Computed values

- trigonal MoSc<sub>2</sub>O<sub>6</sub>(10-10) surface (P321, trigonal): HSE06, as a correction to r2SCAN+rVV10 ionisation energy by HSE06 9.20 eV, electron affinity by HSE06 5.52 eV
- rhombohedral Al<sub>3</sub>CoO<sub>6</sub> (R3, rhombohedral): hybrid DFT (HSE06) theoretical least direct gap 4.88 eV, density 4.63 g/cm³, energy above competing phases 31 meV/atom
- Zr4Zn2S (C2/m): DFT (r2SCAN) formation energy -0.69 eV per atom
- rhombohedral RuAlLa<sub>2</sub>O<sub>6</sub> (R-3, rhombohedral): DFT (r2SCAN) volume 11.7 Å³ per atom
- rhombohedral SnTi<sub>3</sub>Y<sub>4</sub>O<sub>14</sub> (R-3m, rhombohedral): r2SCAN+U volume 12.0 Å³ per atom
- orthorhombic Cd<sub>24</sub>Mg<sub>7</sub>BaTe<sub>32</sub>(110) surface (Fmm2, orthorhombic): DFT (r2SCAN) surface energy 0.63 J/m²
- Cd2GaBi5 (Cm), (11-1) surface: r2SCAN+rVV10 surface energy 0.47 J/m²
- orthorhombic TaBa<sub>3</sub>As<sub>3</sub>O (Pnma, orthorhombic): r2SCAN+rVV10 bulk modulus 42 GPa
- orthorhombic InYBa<sub>2</sub>Se<sub>5</sub> (Cmc2<sub>1</sub>, orthorhombic), neutral v<sub>Se</sub> center: r2SCANh change of the net moment by a vacancy 0.00 μB
- orthorhombic MoWZr (Imma, orthorhombic): DFT (r2SCAN) shear modulus 76 GPa, Young's modulus 204 GPa
- orthorhombic RuZnO<sub>4</sub> (Cmmm, orthorhombic): DFT (r2SCAN) mean surface energy of the equilibrium shape 0.72 J/m², share of the equilibrium shape on its main form of face 58.1 %, flatness of the equilibrium shape 1.11, elongation of the equilibrium shape 1.11, sphericity of the equilibrium shape 0.91, formation energy of a 5 nm particle -1.030 eV per atom
- cubic Sn<sub>3</sub>Ag<sub>4</sub>Se<sub>8</sub>(110) surface (P4<sub>1</sub>32, cubic): r2SCAN+rVV10 surface energy 0.55 J/m²
- cubic SnTi<sub>3</sub>O(100) surface (Pm-3m, cubic): PET-MAD, on structures that it relaxed and DFT didn't (remark: on the Ti2O side of (100), next to Ti) barrier to splitting gaseous NH3 by a learned potential, which relaxed the structures 0.01 eV, barrier to splitting adsorbed NH3 by a learned potential, which relaxed the structures 0.77 eV, transition-state energy for splitting NH3 by a learned potential, which relaxed the structures 0.013 eV, energy of NH3's fragments side by side by a learned potential, which relaxed the structures -1.91 eV
- orthorhombic SnBr<sub>2</sub> (Pnma, orthorhombic): r2SCAN+rVV10 volume 31.3 Å³ per atom
- CsZn4(BO3)3 (P2/c): hybrid DFT (HSE06) theoretical least direct gap 4.87 eV
- monoclinic NiNb<sub>3</sub>Si<sub>3</sub> (C2/m, monoclinic): DFT (r2SCAN) shear modulus 106 GPa, Young's modulus 272 GPa
- monoclinic Sb<sub>3</sub>AsS<sub>6</sub> (Cm, monoclinic), spin polarisation off: r2SCAN+D4 density 4.29 g/cm³
- orthorhombic GaPt<sub>4</sub>Fe<sub>3</sub> (Pmmm, orthorhombic): DFT (r2SCAN) formation energy -0.40 eV per atom
- rhombohedral WMn<sub>3</sub>Se<sub>6</sub>(11-23) surface (R3, rhombohedral): RPBE adsorption energy of H by RPBE -0.01 eV
- monoclinic S<sub>2</sub>I<sub>2</sub>O<sub>11</sub> (P2<sub>1</sub>/c, monoclinic): r2SCAN+rVV10 shear modulus 15 GPa, Young's modulus 37 GPa
- cubic Ni<sub>4</sub>Co<sub>25</sub> (I-43m, cubic): DFT (r2SCAN) shear modulus 63 GPa, Young's modulus 171 GPa
- defect chalcopyrite HgGa2Se4 (I-4), neutral Se vacancy, Se-rich: r2SCAN+rVV10 formation energy 2.13 eV
- orthorhombic Au<sub>3</sub>Sr<sub>2</sub>Sb (Fmmm, orthorhombic): DFT (r2SCAN) magnetic moment 0.00 μB per atom
- hexagonal Cr<sub>2</sub>P (P-62m, hexagonal): r2SCAN+rVV10 density 5.73 g/cm³, energy above competing phases -17 meV/atom, cohesive energy 4.09 eV/atom, states at Fermi level 0.64 per eV per atom